Simulation summary

compound  space group  theory  VBM offset between the two spin channels [eV]  width of the fully spin-polarized energy window above the CBM [eV]
PaLa$_3$K$_3$S$_8$  R$\bar{3}$m, no. 166  r²SCAN+rVV10  2.42  0.08
Cu$_2$Mo(NH$_3$)$_4$(CN)$_8$  Fdd2, no. 43  r²SCAN+rVV10  0.05  1.47
Li2Ni(CO3)2  P21/c  r²SCAN+U  0.76  1.66
NpHgCs$_2$Cl$_6$  Pmmn, no. 59  r²SCAN+rVV10  0.05  0.51
VCuK$_2$Cl$_6$  C2, no. 5  r²SCAN+U+rVV10  0.18  1.56
OsTl$_6$F$_{12}$  P$\bar{1}$, no. 2  r2SCAN  0.66  0.03
PuGaK$_2$Br$_6$  P2$_1$/c, no. 14  r²SCAN+U  0.35  1.67
EuCs$_2$I$_2$Cl$_2$  I4/mmm, no. 139  r²SCAN+rVV10  3.29  0.34
niobium pyrophosphate  P2$_1$, no. 4  r2SCAN  3.57  0.51
Ce$_2$NiF$_{10}$·8H$_2$O  P2$_1$/c, no. 14  r²SCAN+U+rVV10  0.06  0.00
CoSb$_2$S$_2$O$_4$F$_{12}$  P$\bar{1}$, no. 2  r²SCAN+U+rVV10  0.07  0.01
C9H6CoN6O2  C2/m  r²SCAN+rVV10  0.16  0.28